Q: What does GGA-PBEsol give for IrMo2RuSi8 (space group Cmmm) (remark: doubtful: the cell and its end members may not have kept one structure)?
A: The formation energy referenced to the Cmmm phases of RuMo3Si8 and RuIr3Si8 is 29.45 meV atom⁻¹.